{"compound": "MgPdSn", "space_group": "Pnma", "method": "HSE06", "calculated band gap [eV]": 0.00}
{"compound": "Li2NpO4", "space_group": "No. 62", "method": "HSE06", "calculated least direct gap [eV]": 3.71}
{"compound": "Sr3Tc2O7", "space_group": "No. 139", "method": "r2SCAN", "mean electron mass [electron masses]": 1.70}
{"compound": "La2Pd3Zn5", "space_group": "No. 72", "method": "r2SCAN", "resistivity times mean free path along worst axis [×10⁻¹⁶ Ω m²]": 24.7}
{"compound": "SrPd2As2", "space_group": "No. 139", "method": "r2SCAN", "field gradient Vzz (Sr) [×10²¹ V/m²]": -2.20, "field gradient's asymmetry (Sr)": 0.00, "quadrupole coupling size (Sr) [MHz]": 16.2, "highest NQR line (Sr) [MHz]": 2.70, "field gradient Vzz (As) [×10²¹ V/m²]": -13.9, "field gradient's asymmetry (As)": 0.00}
{"compound": "Na4CrTi3S8", "space_group": "R3m", "method": "r2SCAN shifted to the HSE06 gap", "refractive index at 589 nm (across c)": 3.54, "refractive index at 589 nm (along c)": 2.36}
{"compound": "La2Cu2AsO2Se", "space_group": "P4mm", "method": "r2SCAN", "unscreened plasma energy of free electrons [eV]": 2.45, "least unscreened plasma energy over polarisations [eV]": 0.36, "lowest plasmon [eV]": 14.27, "sunlight absorbed by an opaque piece [%]": 71, "daylight through a 10 nm film [%]": 78, "width of hyperbolic range [eV]": 0.83}
{"compound": "CsYCuBr6", "space_group": "No. 1", "method": "HSE06", "sizes of the largest moments within atomic spheres (Cu) [μB]": 0.57}